{"formula": "tantalum", "sg": "Im-3m, no. 229", "case": "one bromine atom captured by a single vacancy, Br next to 11 Ta, including the vacancy's formation, Br taken from HBr with release of H2", "xc": "r2SCAN+rVV10 on rescaled r2SCAN geometries", "remark": "not checked against measurements", "solution energy (without zero-point energy) [eV]": 2.38, "solution energy (with zero-point energy from r2SCAN) [eV]": 2.36}
{"formula": "divanadium nitride", "sg": "P-31m, no. 162", "case": "Fe interstitial", "xc": "RPBE on r2SCAN geometries", "remark": "not checked against measurements", "solution energy (against bulk Fe) [eV]": 3.35}
{"formula": "zirconium diboride", "sg": "P6/mmm, no. 191", "case": "substitutional Ti on the Zr site", "xc": "r2SCAN", "remark": "not checked against measurements; may not be converged with the cell's size", "solution energy (against bulk Ti and bulk Zr) [eV]": 0.29}
{"formula": "titanium", "sg": "P63/mmc, no. 194", "case": "He interstitial, most stable site, He taken from He gas", "xc": "PBEsol on rescaled r2SCAN geometries", "remark": "not checked against measurements", "solution energy (without zero-point energy) [eV]": 2.71, "solution energy (with zero-point energy from r2SCAN) [eV]": 2.82}
{"formula": "tantalum carbide", "sg": "Fm-3m, no. 225", "case": "Pd interstitial", "xc": "optB86b-vdW on r2SCAN geometries", "remark": "not checked against measurements; it pushes an atom of C off its site", "solution energy (against bulk Pd) [eV]": 8.38}
{"formula": "interstitial Rh in amorphous Ga2O3", "case": "charge +1, Fermi level at mid-gap, mean over cells' lowest sites", "xc": "r2SCAN+rVV10 on r2SCAN geometries", "remark": "not checked against measurements; a learned potential made the glass", "solution energy (against bulk Rh) [eV]": 0.61, "solution energy (against a free Rh atom) [eV]": -5.18}
{"formula": "hafnium nitride", "sg": "Fm-3m, no. 225", "case": "I bound to the Hf vacancy, I next to 6 N and 12 Hf, including the vacancy's formation, I taken from HI with release of H2, removed Hf referred to the pure element", "xc": "r2SCAN+rVV10 on rescaled r2SCAN geometries", "remark": "not checked against measurements", "solution energy (without zero-point energy) [eV]": 8.54, "solution energy (with zero-point energy from r2SCAN) [eV]": 8.56}
{"formula": "dimolybdenum carbide", "sg": "Pbcn, no. 60", "case": "substitutional Mn on the C site, rich limits set by the pure elements or spontaneous vacancies, ignoring other compounds", "xc": "optB86b-vdW on r2SCAN geometries", "remark": "not checked against measurements", "solution energy (Mo-rich, Mn from bulk Mn) [eV]": 3.68, "solution energy (C-rich, Mn from bulk Mn) [eV]": 4.24}
{"formula": "interstitial Ni in amorphous ZnSnO3", "case": "charge +2, Fermi level at mid-gap, mean over cells' lowest sites", "xc": "PBEsol on r2SCAN geometries", "remark": "not checked against measurements; a learned potential made the glass", "solution energy (against bulk Ni) [eV]": -0.65, "solution energy (against a free Ni atom) [eV]": -6.11}
{"formula": "amorphous GeS2 network", "case": "one Kr atom, at one cell's lowest site, centred 3.35 Å from the nearest atom of the undisturbed glass, closest contact Kr to S 3.43 Å", "xc": "PBE0-D3(BJ) on r2SCAN+rVV10 geometries", "remark": "not checked against measurements; a learned potential made the glass", "solution energy (from the free gas, negative if bound) [eV]": -0.24}
{"formula": "OsAl", "sg": "Pm-3m, no. 221", "case": "substitutional Ag on the Al site, rich limits set by the pure elements or spontaneous vacancies, ignoring other compounds", "xc": "PBEsol on r2SCAN geometries", "remark": "not checked against measurements", "solution energy (Os-rich, Ag from bulk Ag) [eV]": 2.60, "solution energy (Al-rich, Ag from bulk Ag) [eV]": 3.30}
{"formula": "interstitial Ag in amorphous Al2O3", "case": "charge +2, Fermi level at mid-gap, mean over cells' lowest sites", "xc": "HSE06 on r2SCAN geometries", "remark": "not checked against measurements; a learned potential made the glass; the glass settled further in some cells", "solution energy (against a free Ag atom) [eV]": 1.06}